TASK run on wurtzite-derived BeSiN2 finished: calculated TASK band gap indirectness (E_dir − Eg) = 0.16 eV
TASK run on monoclinic F1 N1 Zr1 (P2_1/m, No. 11) finished: calculated TASK band gap indirectness (E_dir − Eg) = 0.13 eV
TASK run on cubic Ge3 N4 (I-43d, No. 220) finished: calculated TASK band gap indirectness (E_dir − Eg) = 0.05 eV
TASK run on SnP (R3m) finished: calculated TASK band gap indirectness (E_dir − Eg) = 0.45 eV
TASK run on monoclinic Nb1 O10 V1 W1 Zr1 (P2, No. 3) finished: calculated TASK band gap indirectness (E_dir − Eg) = 0.06 eV
TASK run on chalcopyrite CuGaS2 finished: calculated TASK band gap indirectness (E_dir − Eg) = 0.00 eV
TASK run on monoclinic Hg1 Pt2 S2 Se2 (P2/m, No. 10) finished: calculated TASK band gap indirectness (E_dir − Eg) = 0.29 eV